First-principles data

compound & space group & method & result \\
\hline
CuPtTa & #187 & r²SCAN+rVV10 & resistivity times mean free path, ρλ (in the basal plane) 10.73 10⁻¹⁶ Ω m²; resistivity times mean free path, ρλ (along c) 6.209 10⁻¹⁶ Ω m² \\
CuTiZn & #99 & GGA-PBEsol & resistivity times mean free path, ρλ (in the basal plane) 5.990 10⁻¹⁶ Ω m²; resistivity times mean free path, ρλ (along c) 11.99 10⁻¹⁶ Ω m²; Poisson's ratio (Hill average) 0.368 \\